Simulation summary

Calculations on Li5RhO4 [P2/m] with r2SCAN shifted to the HSE06 gap yield an E_onset (direct absorption, α = 1/μm) of 3.65 eV, a computed optical absorption onset relative to E_g of 0.31 eV, an E_onset (direct absorption, α = 10/μm) of 3.84 eV, an α at 589 nm (direct transitions only) of 0.00 per μm and an ideal solar cell efficiency η (thickness L = 0.5 μm, direct absorption) of 1.0 %.
With r2SCAN shifted to the HSE06 gap, we obtain for Cs2ZnSiO4 [Cmc21] an E_onset (direct absorption, α = 1/μm) of 5.77 eV, a computed optical absorption onset relative to E_g of 0.59 eV, an E_onset (direct absorption, α = 10/μm) of 6.64 eV, an α at 589 nm (direct transitions only) of 0.00 per μm and an ideal solar cell efficiency η (thickness L = 0.5 μm, direct absorption) of 0.0 %.
Calculations on C11H13FN2O5 [P-1] with r2SCAN+rVV10 shifted to the HSE06 gap yield an E_onset (direct absorption, α = 1/μm) of 4.50 eV, a computed optical absorption onset relative to E_g of 0.07 eV, an E_onset (direct absorption, α = 10/μm) of 4.74 eV, an α at 589 nm (direct transitions only) of 0.00 per μm and an ideal solar cell efficiency η (thickness L = 0.5 μm, direct absorption) of 0.0 %.
Calculations on Ba2AuScO4 [P4/mmm] with r2SCAN shifted to the HSE06 gap yield an E_onset (direct absorption, α = 1/μm) of 3.23 eV, a computed optical absorption onset relative to E_g of 0.18 eV, an E_onset (direct absorption, α = 10/μm) of 4.22 eV, an α at 589 nm (direct transitions only) of 0.00 per μm and an ideal solar cell efficiency η (thickness L = 0.5 μm, direct absorption) of 2.6 %.
With r2SCAN shifted to the HSE06 gap, we obtain for Li2(OH)I [Pnma] an E_onset (direct absorption, α = 1/μm) of 5.52 eV, a computed optical absorption onset relative to E_g of 0.07 eV, an E_onset (direct absorption, α = 10/μm) of 6.11 eV, an α at 589 nm (direct transitions only) of 0.00 per μm and an ideal solar cell efficiency η (thickness L = 0.5 μm, direct absorption) of 0.0 %.
Calculations on C17H15ClO5 [P-1] with r2SCAN+rVV10 shifted to the HSE06 gap yield an E_onset (direct absorption, α = 1/μm) of 4.05 eV, a computed optical absorption onset relative to E_g of 0.80 eV, an E_onset (direct absorption, α = 10/μm) of 4.09 eV, an α at 589 nm (direct transitions only) of 0.00 per μm and an ideal solar cell efficiency η (thickness L = 0.5 μm, direct absorption) of 0.7 %.
Calculations on CmTaO4 [C2/c] with r2SCAN shifted to the HSE06 gap yield an E_onset (direct absorption, α = 1/μm) of 5.55 eV, a computed optical absorption onset relative to E_g of 0.13 eV, an E_onset (direct absorption, α = 10/μm) of 5.75 eV, an α at 589 nm (direct transitions only) of 0.00 per μm and an ideal solar cell efficiency η (thickness L = 0.5 μm, direct absorption) of 0.0 %.
Calculations on SO2 [Aea2] with r2SCAN+rVV10 shifted to the HSE06 gap yield an E_onset (direct absorption, α = 1/μm) of 4.87 eV, a computed optical absorption onset relative to E_g of 0.78 eV, an E_onset (direct absorption, α = 10/μm) of 5.03 eV, an α at 589 nm (direct transitions only) of 0.00 per μm and an ideal solar cell efficiency η (thickness L = 0.5 μm, direct absorption) of 0.0 %.
Calculations on Rb3MgH5 [I4/mcm] with r2SCAN shifted to the HSE06 gap yield an E_onset (direct absorption, α = 1/μm) of 4.16 eV, a computed optical absorption onset relative to E_g of 0.12 eV, an E_onset (direct absorption, α = 10/μm) of 5.32 eV, an α at 589 nm (direct transitions only) of 0.00 per μm and an ideal solar cell efficiency η (thickness L = 0.5 μm, direct absorption) of 0.0 %.
Calculations on SrTeO3 [C2] with r2SCAN shifted to the HSE06 gap yield an E_onset (direct absorption, α = 1/μm) of 4.79 eV, a computed optical absorption onset relative to E_g of 0.07 eV, an E_onset (direct absorption, α = 10/μm) of 5.13 eV, an α at 589 nm (direct transitions only) of 0.00 per μm and an ideal solar cell efficiency η (thickness L = 0.5 μm, direct absorption) of 0.0 %.
With r2SCAN+rVV10 shifted to the HSE06 gap, we obtain for C16H24MnN6O10S4 [P-1] an E_onset (direct absorption, α = 1/μm) of 3.48 eV, a computed optical absorption onset relative to E_g of 0.01 eV, an E_onset (direct absorption, α = 10/μm) of 4.33 eV, an α at 589 nm (direct transitions only) of 0.00 per μm and an ideal solar cell efficiency η (thickness L = 0.5 μm, direct absorption) of 0.8 %.
With r2SCAN shifted to the HSE06 gap, we obtain for CaSn(PO4)2 [C2/c] an E_onset (direct absorption, α = 1/μm) of 6.30 eV, a computed optical absorption onset relative to E_g of 0.67 eV, an E_onset (direct absorption, α = 10/μm) of 6.99 eV, an α at 589 nm (direct transitions only) of 0.00 per μm and an ideal solar cell efficiency η (thickness L = 0.5 μm, direct absorption) of 0.0 %.